{"formula": "3C-SiC", "case": "Mo_Si center, 3C polytype, charge +1, spin 1/2, about D2d symmetry, nucleus: Mo with 4 C at 1.98 Å, part of the defect and with the most spin", "xc": "PBEsol on HSE06 geometries", "atomic spin population (Voronoi partitioning) [electrons]": 0.700}
{"formula": "substitutionally Cl-doped MgZnO2 (Pmc21, 6.25% of O sites, 2.6×10²¹ cm⁻³)", "case": "ordered alloy, periodic array of neutral dopants, site beside 2 Mg and 2 Zn, at the undoped r2SCAN lattice, site symmetry m, no spin-orbit coupling", "xc": "TASK on r2SCAN geometries", "remark": "not checked against measurements; another form is close in energy, and other methods may prefer it", "energy of the lowest VBM-derived level in the doped crystal relative to the undoped VBM [eV]": -0.490, "weight of the lowest split VBM level in the spectral function [%]": 11, "valence band edge shift due to doping (second split component from the bottom) [eV]": -0.064, "second-lowest-sublevel spectral weight of the split valence band edge E_v [%]": 76}
{"formula": "hydroxylated monoclinic HfO2(001), with 7.6 bridging OH per nm²", "case": "O atom (bonded to C, and to 2 Hf of the surface; accepting an H bond from O) of intact adsorbed CO2, coverage 0.95 per nm²", "xc": "r2SCAN on r2SCAN+rVV10 geometries", "remark": "a bond of the surface opens", "Bader charge on O in the ground state [e]": -1.24, "O Bader charge (core-hole state, incl. hole charge) [e]": -0.74, "increase in the adsorbate's Bader electron population with the core hole (an overestimate of the charge transfer)": 0.39}
{"formula": "bare rutile SnO2(110)", "case": "ordered monolayer of the sulfonic acid C18H38O3S (R-SO3H → RSO3* + H*, R = octadecyl, H* on a surface anion), 2.33 molecules per nm², 1 per cell", "xc": "rev-vdW-DF2", "remark": "not checked against measurements; sensitive to the slab's thickness", "grafting energy per molecule from the vapour onto the ungrafted surface (favourable when negative) [eV]": -4.30, "SAM formation energy per area vs the unfunctionalized surface and gas-phase precursor (favorable when negative) [eV/nm²]": -10.0}
{"formula": "bare (110)-oriented NiAl surface", "case": "ordered monolayer of the phosphonic acid C8H19O3P (R-PO(OH)2 → RPO3* + H2, R = octyl), 4.33 molecules/nm², 1 per cell", "xc": "optB88-vdW on rev-vdW-DF2 geometries", "remark": "not checked against measurements", "grafting energy per molecule from the vapour onto the ungrafted surface (favourable when negative) [eV]": -3.23}
{"formula": "anatase (TiO2)", "case": "Cr_Ti center, charge +2, spin 1, about Cs symmetry, nucleus: O with 2 Ti at 1.92 to 1.94 Å and 1 Cr at 2.06 Å, 2.06 Å from the atom with the most spin", "xc": "PBEsol on HSE06 geometries", "remark": "a lower, rearranged state exists; the ground state is unsure; not a gapped ground state in this method", "isotropic hyperfine interaction with the oxygen-17 nucleus [MHz]": 0.61, "¹⁷O anisotropic HFCC A_aniso (A∥ = A_iso + 2A_aniso) [MHz]": -3.32, "¹⁷O nuclear quadrupole coupling e²Qq/h [MHz]": 1.73, "atomic spin population (Voronoi partitioning) [electrons]": 0.035}
{"formula": "In solute at the Σ17 (530)[001] symmetrical tilt GB in bcc Mo", "case": "Mo substitutional site, 1.9 Å off the boundary plane, 1 solute/0.87 nm²", "xc": "r2SCAN meta-GGA", "remark": "this method missed its lab check", "energy of the segregated solute minus that of the solute on a substitutional site in bulk Mo [eV]": -0.75}
{"formula": "diamond (C)", "case": "Mn on a lattice site, charge 0, spin 1/2, about D2d symmetry, nucleus: C with 4 C at 1.51 to 1.55 Å, 2.55 Å from the atom with the most spin, mean of 4 alike", "xc": "DD-PBE0 on HSE06 geometries", "A_iso(¹³C) [MHz]": 24.1, "¹³C anisotropic hyperfine parameter b (A∥ = a + 2b) [MHz]": 2.42, "atomic spin population (Voronoi partitioning) [electrons]": 0.015}
{"formula": "AB-type thermal ALD of Ru on Ru(10-11) (A = Ru(EtCp)2, B = HCOOH)", "case": "doses: 10 Pa for 2 s then 100 Pa for 10 s, with 5 s purges", "xc": "a mean-field microkinetic model on rev-vdW-DF2 (worse than guessing on published processes)", "remark": "this model missed its lab check; the model has no sink for the precursor's carbon, so any that stays limits growth; rests on which adsorbates are assumed to crowd each other; the precursor may go on decomposing, so the real window may end far lower; the film may be impure; near this end, the cycles swing, perhaps falsely, and their mean is taken", "bottom of the ALD process temperature window, scan of 50–400 °C [°C]": 325}
{"formula": "the gas-phase protolysis VCl4 + H2O2 → V(OOH)Cl3 + HCl", "xc": "r2SCAN-D4//ωB97X-D3(BJ)", "remark": "the same calculation in ωB97M-V missed its lab check on transition metals' reaction enthalpies", "ΔH_rxn at 298 K [kJ mol⁻¹]": -25.9}
{"formula": "amorphous In-Zn oxide (In:Zn = 2:1)", "case": "In atom (bonded to 5 O at 2.06 to 2.38 Å), defect-free, quenched sample 4", "xc": "HSE06 on r2SCAN geometries", "remark": "such values missed their lab check, which had only other elements; a learned potential made the glass", "C_Q (e²qQ/h) of ¹¹⁵In [MHz]": -336}
{"formula": "Ta", "sg": "P42/mnm", "case": "interstitial Ag", "xc": "r2SCAN meta-GGA", "Ag Bader charge [e]": -1.14, "Ag magnetic moment [Bohr magnetons]": 0, "relaxation volume [Å^3]": 22.3, "nearest Ag–Ta separation [angstrom]": 2.43}